Computed values

[r2SCAN] orthorhombic AlGaSc (Cmcm), in the ScAlSi lattice: mean distance to the closest neighbouring atom = 2.640 angstrom, avg. NN distance at the Ga site (9 neighbors) = 2.723 angstrom
[r2SCAN] orthorhombic AuC₂Ca (Amm2), in the CaNiC₂ lattice: mean distance to the closest neighbouring atom = 1.793 angstrom, avg. NN distance at the Au site (4 neighbors) = 1.979 angstrom
[r²SCAN+rVV10] tetragonal CdF₄In₂ (I4/mmm), (001) biaxial strain, ε_∥ = +3.6%, ε_⊥ = 0: mean distance to the closest neighbouring atom = 2.395 angstrom, minimum distance from In to its nearest neighbors = 2.420 angstrom, longest In bond length in the first coordination shell = 2.420 angstrom
[r2SCAN] GeTiO4 (Pmmm), on the lattice of GeSiO4: mean distance to the closest neighbouring atom = 1.820 angstrom, avg. NN distance at the Ti site (6 neighbors) = 1.852 angstrom